Calculated properties

- Li2MnSnBr6 (R3): hybrid DFT (HSE06) calculated E_g 3.74 eV